TiSn₃S₄Se₄ [#156] was studied in PBE+D3(BJ), where its lattice constant a equals 3.683 Å, its lattice constant c equals 23.66 Å, its density equals 5.066 g/cm³, its mean distance to the nearest neighbour equals 2.602 Å, its shortest distance from Se to its first shell of neighbours equals 2.618 Å and its longest distance from Se to its first shell of neighbours equals 2.690 Å.
Experiment gives unstrained CoNb3S6 (P6322) a band gap of 0 eV (metallic, no gap). Within LDA, CoNb₃S₆ (cobalt niobium sulfide) [#182] ((0001) plane strained biaxially by +3%) is found to have a calculated band gap of 0.00 eV.
ZrTa7C8 [P2/m] (at 2.5 GPa) was studied in PBEsol, where its density of states within about 0.4 eV of the Fermi level equals 0.309 states/eV per atom.
Within PBEsol, NaLiGa₈ intermetallic [#12] is found to have a density of states within about 0.2 eV of the Fermi level of 0.209 states/eV per atom.